DFT results

formula; symmetry; system; method; result; experiment
NbW3; P4/mmm; +4.5% shear strain between [100] and [001]; LDA; "DOS near EF (about ±0.2 eV) 0.387 states/eV per atom; average band velocity magnitude at EF 8.154 10⁵ m/s; strain energy per atom 12.29 meV/atom; shear stress τ 5.376 GPa"; -
TaVNb₂O₁₀; P1, no. 1; (010) plane strained biaxially by -4.5%; MACE-MPA-0 (machine-learned potential); "strain energy per atom 36.93 meV/atom; ⟨σ∥⟩ (tension positive) -9.219 GPa"; -
CrSi2; I4/mmm; -; MACE-MPA-0 (machine-learned potential); E_form -0.3 eV/atom; CrSi2 (hexagonal, P6222): formation enthalpy -100.5 kJ/mol (298 K)
In; R-3m; -; PBEsol; mass per unit volume 7.300 g/cc; In (A6, I4/mmm): density 7.31 g/cm³ (298 K)